Li2Nb2Se3S [P3m1]
functional: GGA-PBEsol
remark: without LO-TO splitting
highest zone-center phonon frequency: 419 cm⁻¹

AuAg3 [I4/mmm]
functional: GGA-PBEsol
remark: without LO-TO splitting
highest zone-center phonon frequency: 172 cm⁻¹

Y2H2O2SeS [Pm]
functional: GGA-PBEsol
remark: without LO-TO splitting
highest zone-center phonon frequency: 3031 cm⁻¹

CaPdNiP2 [I-4m2], +3.6% uniaxial deformation along [001], cell otherwise fixed
functional: HSE
remark: without LO-TO splitting
highest zone-center phonon frequency: 367 cm⁻¹

In3AlPAs3 [Pmm2], P = 2 GPa
functional: LDA
remark: without LO-TO splitting
highest zone-center phonon frequency: 403 cm⁻¹

Cu2InAlS4 [I-42m]
functional: AM05
remark: without LO-TO splitting
highest zone-center phonon frequency: 444 cm⁻¹

Sc2In3Ga3N8 [P3m1]
functional: Hartree-Fock
remark: without LO-TO splitting
highest zone-center phonon frequency: 790 cm⁻¹

Mo6PtAl [Pm-3]
functional: GGA-PBEsol
remark: without LO-TO splitting
highest zone-center phonon frequency: 336 cm⁻¹

antimony sulfobromide [C2/m], P = 2 GPa
functional: MACE-MPA-0+D3(BJ) (machine-learned potential)
remark: without LO-TO splitting
highest zone-center phonon frequency: 320 cm⁻¹

MgCu2SiSeTe3 [Cm], ε_biax = +0.75% in the (001) plane
functional: HISS
remark: without LO-TO splitting
highest zone-center phonon frequency: 399 cm⁻¹

Sc2HfCu [P4/mmm], under uniaxial strain of -1% in the [001] direction
functional: HSE
remark: without LO-TO splitting
highest zone-center phonon frequency: 183 cm⁻¹

Mg5OSe4 [I-4m2]
functional: r²SCAN
remark: without LO-TO splitting
highest zone-center phonon frequency: 430 cm⁻¹